Calculated properties

Sn2OF2 (C2/m) | an optimally tuned hybrid (PBE-based, with a spin-orbit correction) | calculated direct–fundamental bandgap difference (optimally tuned hybrid functional) 0.15 eV
BaBr2F (C2/m) | an optimally tuned hybrid (PBE-based, with a spin-orbit correction) | calculated direct–fundamental bandgap difference (optimally tuned hybrid functional) 0.13 eV
PbS (C2/m) | an optimally tuned hybrid (PBE-based, with a spin-orbit correction) | calculated direct–fundamental bandgap difference (optimally tuned hybrid functional) 0.00 eV
Al2TeO6 (P42/mnm) | an optimally tuned hybrid (PBE-based, with a spin-orbit correction) | calculated direct–fundamental bandgap difference (optimally tuned hybrid functional) 0.00 eV
AuTlCl4 (C2/c) | an optimally tuned hybrid (PBE-based, with a spin-orbit correction) | calculated direct–fundamental bandgap difference (optimally tuned hybrid functional) 0.00 eV
chalcopyrite CuGaS2 (I-42d) | an optimally tuned hybrid (PBE-based, with a spin-orbit correction) | calculated direct–fundamental bandgap difference (optimally tuned hybrid functional) 0.00 eV
defect chalcopyrite HgGa2S4 (I-4) | an optimally tuned hybrid (PBE-based, with a spin-orbit correction) | calculated direct–fundamental bandgap difference (optimally tuned hybrid functional) 0.00 eV
BiI2Cl (C2/m) | an optimally tuned hybrid (PBE-based, with a spin-orbit correction) | calculated direct–fundamental bandgap difference (optimally tuned hybrid functional) 0.00 eV
Sr2ZnSi2O7 (P-421m) | an optimally tuned hybrid (PBE-based, with a spin-orbit correction) | calculated direct–fundamental bandgap difference (optimally tuned hybrid functional) 0.42 eV
massicot (PbO) | an optimally tuned hybrid (PBE-based, with a spin-orbit correction) | calculated direct–fundamental bandgap difference (optimally tuned hybrid functional) 0.29 eV
PbCl2 (Fm-3m) | an optimally tuned hybrid (PBE-based, with a spin-orbit correction) | calculated direct–fundamental bandgap difference (optimally tuned hybrid functional) 1.00 eV
BaRb4As2Se (I4/mcm) | an optimally tuned hybrid (PBE-based, with a spin-orbit correction) | calculated direct–fundamental bandgap difference (optimally tuned hybrid functional) 0.46 eV